Computed values

TaVSi₂ in P2/m, No. 10
functional: GGA-PBEsol
density of states within about 0.2 eV of the Fermi level: 0.611 states/eV per atom
mean Fermi velocity: 4.961 10⁵ m/s
shear modulus (Hill average): 77.96 GPa
Young's modulus (Hill average): 205.3 GPa
Poisson's ratio (Hill average): 0.317
longitudinal speed of sound in a polycrystal: 5.852 km/s

NbCoSi₂ in P4/nmm, No. 129
functional: optB86b-vdW
density of states within about 0.2 eV of the Fermi level: 0.517 states/eV per atom

ScAgZnAl in F4̄3m, No. 216
functional: LDA
density of states within about 0.2 eV of the Fermi level: 0.297 states/eV per atom
mean Fermi velocity: 7.929 10⁵ m/s

CuNbGe in I4/mmm, No. 139
functional: GGA-PBEsol
density of states within about 0.2 eV of the Fermi level: 0.254 states/eV per atom
shear modulus (Hill average): 87.63 GPa
Young's modulus (Hill average): 226.6 GPa
elastic constant C11: 265.0 GPa
elastic constant C12: 137.2 GPa
elastic constant C13: 139.2 GPa